Calculations on the surface step AlH3(N(CH3)3)* → N(CH3)3* + AlH3* on O-precovered Mo(110) (10.7 O per nm²) (A = 1.12 nm²) with RPBE//rev-vdW-DF2 (remark: the layer rearranges into a higher form than its reference, and a lower one may exist; an adsorbed state may be short-lived; it may split as it lands; the layer has a lower arrangement that the search missed; only an estimate, as no saddle converged; further bonds break past the saddle) yield an ETS − EIS, with the adsorbed reactant as initial state of 0.83 eV.

Calculations on CF4* dissociation to CF3* + F* at the (100) surface of rhodium with RPBE//rev-vdW-DF2 (remark: the program warned about an electronic state) yield an ETS − EIS, with the adsorbed reactant as initial state of 1.86 eV and an ETS relative to the gas-phase reactant of 1.94 eV.

Calculations on SiH(CH3)3* dissociation into SiH(CH3)2* and CH3* on Si-precovered Ir(111) (7.8 Si/nm²) (A = 1.03 nm²) with r²SCAN+rVV10//rev-vdW-DF2 (remark: the same calculation in rev-vdW-DF2 missed its lab check on clean surfaces' barriers) yield an ETS − EIS, with the adsorbed reactant as initial state of 1.09 eV, an ETS relative to the gas-phase reactant of 0.66 eV and a ΔETS relative to the clean surface (gas-phase reference for both) of 0.21 eV.

Calculations on the reaction Ru(C6H6)(tmm)* → Ru(C6H6)* + tmm* on Ru(0001) precovered with 7.5 NH per nm² (1.59 nm² cell, tmm: trimethylenemethane) with r²SCAN+rVV10//rev-vdW-DF2 (remark: the same calculation in rev-vdW-DF2 missed its lab check on clean surfaces' barriers; the layer has a lower arrangement that the search missed; the barrier may be too high, as the path starts above the reactants' lowest state) yield an ETS − EIS, with the adsorbed reactant as initial state of 2.15 eV and an ETS relative to the gas-phase reactant of 0.82 eV.

With r²SCAN+rVV10//rev-vdW-DF2, we obtain for the reaction SiH2Cl2* → SiH2Cl* + Cl* on Ni/Si-terminated NiSi(111) precovered with 6.9 Cl per nm² (1.16 nm² cell) (remark: the same calculation in rev-vdW-DF2 missed its lab check on clean surfaces' barriers) an ETS − EIS, with the adsorbed reactant as initial state of 1.19 eV and an ETS relative to the gas-phase reactant of 0.81 eV.